| compound | space group | method | ΔEf [eV atom⁻¹] |
|---|---|---|---|
| Sn4TeSe3 | Pm | HSE06+D3 | -0.44 |